{"formula": "Zr at the (20-21)[1-210] symmetric tilt grain boundary of hcp Ru", "case": "solute on the Ru site 1.3 Å away from the interface plane, boundary area of 0.72 nm² per solute atom", "xc": "r²SCAN", "remark": "this method missed its lab check", "segregation energy from a substitutional site in bulk Ru (negative if bound) [eV]": -0.47}